According to r2SCAN+rVV10, a freestanding (110)-oriented monoclinic Hf0.5Zr0.5O2 (P21/c) thin film with a thickness of 8 cation layers (alternating Hf and Zr planes, 1 × (2 N substituted for 3 O) per 38 Å² cell on each surface) (remark: not checked against measurements) has an effective coordination number in cation layer 1 (counted from the face with the higher vacuum level) of 4.8, an effective coordination number in cation layer 2 (counted from the face with the higher vacuum level) of 5.8, an effective coordination number in cation layer 3 (counted from the face with the higher vacuum level) of 6.8, an effective coordination number in cation layer 4 (counted from the face with the higher vacuum level) of 6.6, an effective coordination number in cation layer 5 (counted from the face with the higher vacuum level) of 6.6 and an effective coordination number in cation layer 6 (counted from the face with the higher vacuum level) of 6.8.